crystal & case & functional & remark & lowest unoccupied level of the slab (after the step, with any gaseous product gone, relative to vacuum) [eV] \\
\hline
Si(110) with a single hydrogen atom chemisorbed on each first-layer silicon atom & etch step (*Si)(*SiH)2Si• + NF3(g) → (*Si)(*SiH)2SiF + NF2(g) (the dangling bond taking F from NF3), lateral cell size: 1.25 nm² & r2SCAN+rVV10 & its k-points omit Γ, so the gap may be too wide & -3.37 \\